First-principles data

According to r²SCAN+rVV10, a surface Ir atom (bonded to 9 Ir, and to C of the adsorbate; 0.1 Å above the adsorbate-free surface's top heavy atom; one of 3 alike) beside the adsorbed product of the step Pt(MeCp)Me3 → C9H15Pt* + H* (Pt(MeCp)Me3 dissociates at a C-H bond of the ring's methyl) on bare Ir(111) surface (adsorbate coverage of 0.98 per nm²) (remark: the product may have lower forms) has a min. Ir-Ir bond distance of 2.70 angstrom, a maximum Ir–Ir bond length of 2.77 angstrom and a r(Ir_surf–C_ads) of 2.12 angstrom.